Calculated properties

| Crystal | Case | Method | Remark | Result |
|---|---|---|---|---|
| gas-phase reaction SiF$_4$ + N$_2$H$_4$ → SiF$_3$NHNH$_2$ + HF | - | transition-state theory with Eckart tunneling on CCSD(T)//ωB97X-D3(BJ) | the same calculation in ωB97M-V missed its lab check on rates | log10(k$_∞$/cm³ molecule⁻¹ s⁻¹) at 100 °C -30.0; log10(k$_∞$/cm³ molecule⁻¹ s⁻¹) at 200 °C -26.5; log10(k$_∞$/cm³ molecule⁻¹ s⁻¹) at 300 °C -24.2; log10(k$_∞$/cm³ molecule⁻¹ s⁻¹) at 400 °C -22.6 |
| IrCl(CO)$_2$ + SiH$_2$Cl$_2$ → Ir(SiH$_2$Cl)Cl$_2$(CO)$_2$ (gas phase, oxidative addition) | - | transition-state theory with Eckart tunneling on PW6B95-D3(BJ)//ωB97X-D3(BJ) | the same calculation in ωB97M-V missed its lab check on rates; overstated, as the saddle lies below the reactants; may be far slower at low pressure | log10(k$_∞$/cm³ molecule⁻¹ s⁻¹) at 100 °C -11.1; log10(k$_∞$/cm³ molecule⁻¹ s⁻¹) at 200 °C -12.1; log10(k$_∞$/cm³ molecule⁻¹ s⁻¹) at 300 °C -12.7; log10(k$_∞$/cm³ molecule⁻¹ s⁻¹) at 400 °C -13.1 |
| gas-phase reaction SiCl3(CH2CH2CH3) + Si(CH3)(OSiH3)3 → SiCl2(CH3)(CH2CH2CH3) + SiCl(OSiH3)3 | second reactant: a molecular model of a methyl; surface modeled: a low-k organosilicate | transition-state theory with Eckart tunneling on PBE0-D3(BJ)//ωB97X-D3(BJ) | not checked against measurements | log10(k$_∞$/cm³ molecule⁻¹ s⁻¹) at 100 °C -54.3; log10(k$_∞$/cm³ molecule⁻¹ s⁻¹) at 200 °C -46.5; log10(k$_∞$/cm³ molecule⁻¹ s⁻¹) at 300 °C -41.4; log10(k$_∞$/cm³ molecule⁻¹ s⁻¹) at 400 °C -37.7 |
| protonolysis reaction IrF$_6$ + CH$_3$CH(CH$_3$)OH → Ir(CH$_3$CH(CH$_3$)O)F$_5$ + HF in the gas phase | - | transition-state theory with Eckart tunneling on r²SCAN-D4//ωB97X-D3(BJ) | the same calculation in ωB97M-V missed its lab check on rates; strong spin-orbit coupling is left out | log10(k$_∞$/cm³ molecule⁻¹ s⁻¹) at 100 °C -31.2; log10(k$_∞$/cm³ molecule⁻¹ s⁻¹) at 200 °C -27.4; log10(k$_∞$/cm³ molecule⁻¹ s⁻¹) at 300 °C -24.9; log10(k$_∞$/cm³ molecule⁻¹ s⁻¹) at 400 °C -23.1 |
| bimolecular oxidative-addition reaction between RhCl(PF3)2(g) and Si2H6(g) producing Rh(SiH3)2Cl(PF3)2(g) | - | transition-state theory with Eckart tunneling on PBE0-D3(BJ)//ωB97X-D3(BJ) | the same calculation in ωB97M-V missed its lab check on rates; in ωB97M-V at 300 °C it's limited by collisions, so only an upper bound; overstated, as the saddle lies below the reactants; may be far slower at low pressure | log10(k$_∞$/cm³ molecule⁻¹ s⁻¹) at 100 °C -9.5; log10(k$_∞$/cm³ molecule⁻¹ s⁻¹) at 200 °C -9.5; log10(k$_∞$/cm³ molecule⁻¹ s⁻¹) at 300 °C -9.4; log10(k$_∞$/cm³ molecule⁻¹ s⁻¹) at 400 °C -9.4 |
| the gas-phase reaction WCl5 + SiH(OSiH3)3 → WHCl4 + SiCl(OSiH3)3 | second reactant: a molecular model of a hydride; surface modeled: silica | transition-state theory with Eckart tunneling on ωB97M-V//ωB97X-D3(BJ) | not checked against measurements; strong spin-orbit coupling is left out | log10(k$_∞$/cm³ molecule⁻¹ s⁻¹) at 100 °C -21.7; log10(k$_∞$/cm³ molecule⁻¹ s⁻¹) at 200 °C -20.5; log10(k$_∞$/cm³ molecule⁻¹ s⁻¹) at 300 °C -19.6; log10(k$_∞$/cm³ molecule⁻¹ s⁻¹) at 400 °C -19.0 |
| Mo(N(CH$_3$)$_2$)4 + SiH$_4$ → Mo(N(CH$_3$)$_2$)3(SiH$_3$) + HN(CH$_3$)$_2$ (silylation, gas phase) | - | transition-state theory with Eckart tunneling on PW6B95-D3(BJ)//ωB97X-D3(BJ) (ωB97X-V for some structures) | not checked against measurements; needs a change of spin, so may be far slower | log10 k (k in cm³ molecule⁻¹ s⁻¹, 100 °C, singlet path, high-pressure limit) -29.0; log10 k (k in cm³ molecule⁻¹ s⁻¹, 200 °C, singlet path, high-pressure limit) -25.8; log10 k (k in cm³ molecule⁻¹ s⁻¹, 300 °C, singlet path, high-pressure limit) -23.6; log10 k (k in cm³ molecule⁻¹ s⁻¹, 400 °C, singlet path, high-pressure limit) -21.9 |
| addition reaction VOCl$_3$ + BH$_3$ → VH(BH$_2$O)Cl$_3$ in the gas phase | - | transition-state theory with Eckart tunneling on CCSD(T)//ωB97X-D3(BJ) | not checked against measurements; one step's saddle wasn't found in DFT; overstated, as the saddle lies below the reactants; may be far slower at low pressure; its basis overbinds saddles with such heavy atoms, so the barrier is probably too low | log10(k$_∞$/cm³ molecule⁻¹ s⁻¹) at 100 °C -14.5; log10(k$_∞$/cm³ molecule⁻¹ s⁻¹) at 200 °C -14.2; log10(k$_∞$/cm³ molecule⁻¹ s⁻¹) at 300 °C -14.0; log10(k$_∞$/cm³ molecule⁻¹ s⁻¹) at 400 °C -13.9 |